Computed values

Within vdW-DF-cx, Fe substituting for V in HfVTe4 (space group P2/m) (1 in 4) (remark: doubtful: it includes the strain energy of another functional's geometry) is found to have an energy of substitution of 1.41 eV.